Relaxed structures from a DFT study of the aqueous cleavage of the Si-Si bond of Si(SiH3)3-SiH3 (a cluster model of silicon) by NH2O⁻; 3 further explicit waters

They can include metastable forms and fragments. Learned potentials proposed many of the starting structures.

The reactants' complex (20 H, 1 N, 4 O and 5 Si atoms, charge -1, singlet), relaxed in B3LYP-D4 in a continuum of water:
30
pbc="F F F"
Si -2.168 -0.097 -0.549
Si -0.113 -0.655 -1.514
Si 0.953 -2.386 -0.349
Si -0.532 -1.487 -3.67
Si 1.287 1.207 -1.68
O 0.341 0.815 1.1
N -0.184 2.088 1.477
O -1.83 1.459 3.554
O -0.373 -0.933 2.85
O 2.781 0.844 1.958
H -2.316 1.37 -0.373
H -3.278 -0.532 -1.448
H -2.391 -0.773 0.754
H 1.755 -3.209 -1.297
H -0.044 -3.287 0.292
H 1.872 -1.88 0.7
H 0.734 -1.827 -4.378
H -1.255 -0.486 -4.503
H -1.368 -2.72 -3.632
H 2.571 1.023 -0.958
H 0.627 2.462 -1.243
H 1.655 1.42 -3.115
H -0.114 -0.247 2.127
H 0.614 2.698 1.695
H -1.525 0.531 3.584
H -1.27 1.814 2.791
H -0.601 2.503 0.636
H -1.007 -1.525 2.422
H 3.349 0.996 1.189
H 1.834 0.813 1.578

The products' complex (20 H, 1 N, 4 O and 5 Si atoms, charge -1, singlet), relaxed in B3LYP-D4 in a continuum of water:
30
pbc="F F F"
Si -0.432 -2.881 -0.836
Si -0.515 -0.708 0.073
Si -1.961 -1.442 1.931
Si 1.271 -0.371 1.594
Si -1.478 3.164 1.079
O 0.617 0.055 -1.244
N -0.027 0.492 -2.454
O 2.891 -1.26 -1.942
O 2.35 2.132 -0.82
O -1.763 0.319 -0.452
H 0.093 -2.968 -2.232
H -1.771 -3.545 -0.861
H 0.44 -3.763 -0.002
H -2.032 -0.529 3.122
H -1.548 -2.759 2.527
H -3.402 -1.653 1.559
H 1.145 0.941 2.296
H 2.671 -0.425 1.075
H 1.184 -1.413 2.662
H -1.334 4.474 1.77
H -1.581 2.101 2.103
H -0.287 2.953 0.227
H 0.539 1.272 -2.801
H 0.088 -0.264 -3.138
H 2.061 -0.799 -1.654
H 3.457 -1.241 -1.157
H 1.721 1.375 -0.9
H 1.816 2.849 -0.448
H -2.705 3.207 0.249
H -1.507 0.688 -1.329

An intermediate (20 H, 1 N, 4 O and 5 Si atoms, charge -1, singlet), relaxed in B3LYP-D4 in a continuum of water:
30
pbc="F F F"
Si -1.672 -0.533 -1.733
Si 0.241 0.51 -0.856
Si 0.052 2.671 0.03
Si 0.545 1.594 -3.12
Si 2.341 -0.487 -1.176
O -0.097 -0.368 0.833
N 0.809 -0.187 1.92
O -2.44 -0.26 2.26
O -0.442 -1.374 4.078
O -0.365 -3.062 0.714
H -2.494 0.474 -2.463
H -1.261 -1.555 -2.737
H -2.581 -1.215 -0.769
H 1.134 3.568 -0.466
H -1.241 3.263 -0.415
H 0.067 2.762 1.522
H -0.379 2.748 -3.393
H 1.907 2.174 -3.378
H 0.324 0.687 -4.298
H 2.762 -1.459 -0.122
H 3.424 0.532 -1.271
H 2.335 -1.234 -2.466
H 0.931 0.822 2.064
H 1.724 -0.551 1.631
H -2.029 -0.651 3.055
H -1.678 -0.244 1.63
H 0.086 -0.976 3.323
H -0.42 -2.329 3.916
H -0.297 -2.073 0.752
H -1.289 -3.248 0.934

An intermediate (20 H, 1 N, 4 O and 5 Si atoms, charge -1, singlet), relaxed in B3LYP-D4 in a continuum of water:
30
pbc="F F F"
Si 1.677 0.678 -0.881
Si -0.662 0.941 -0.904
Si -1.882 -0.212 0.745
Si -1.554 0.586 -3.048
Si 0.039 -2.795 -1.283
O -0.984 2.611 -0.669
N -0.483 3.11 0.585
O 1.199 1.896 2.588
O 1.982 -2.841 1.457
O 1.072 -0.851 3.146
H 2.139 0.043 -2.144
H 2.311 2.025 -0.802
H 2.18 -0.128 0.255
H -3.173 -0.678 0.17
H -1.173 -1.389 1.303
H -2.207 0.706 1.873
H -2.657 -0.409 -3.017
H -2.111 1.857 -3.598
H -0.512 0.109 -3.994
H 0.2 -3.037 -2.783
H -0.307 -1.298 -1.42
H -1.414 -3.259 -1.188
H -1.31 3.461 1.081
H 0.064 3.94 0.336
H 1.094 0.924 2.679
H 0.59 2.18 1.867
H 1.454 -2.896 0.607
H 2.882 -2.623 1.165
H 0.165 -1.111 3.364
H 1.381 -1.542 2.509
